DFT results

According to r²SCAN+rVV10, the reaction [C4H9S]* + MoCl5 → Cl* + [C4H9S]MoCl4 at a full inhibitor layer of butanethiol (bound by BuSH + OH* → C4H9S* + H2O; 3.1 per nm²), less one molecule per cell, on amorphous Ta₂O₅ with 4.7×10¹⁴ OH/cm² (slab cell with a surface area of 1.27 nm²) (remark: one patch of a glass that a learned potential made; the slab has a lower form) has a transition-state Mo–S distance (reacting atoms) of 2.41 angstrom, a transition-state Cl–Ta distance (reacting atoms) of 2.40 angstrom, a transition-state Mo–Cl distance (reacting atoms) of 3.23 angstrom and a transition-state S–Ta distance (reacting atoms) of 2.73 angstrom.